Simulation summary

Within revPBE+D3(BJ), orthorhombic tridymite (silicon(IV) oxide) (C2221) (+4.5% uniaxial strain along [010], other dimensions held) (remark: doubtful) is found to have a hole mass (harmonic mean over directions) of 2.774 m_e.